Simulation summary

Q: What does r2SCAN with HSE06 band edges give for Cd on the Al site (CdAl) in monoclinic Al7BN8 (space group No. 8) (chemically ordered alloy, 4b site, 4 N neighbors, mean bond length 1.90 Å) (remark: such peaks were too low in GaN; this method missed its lab check on levels)?
A: The emission peak if radiative (electron capture at charge 0) is 3.47 eV.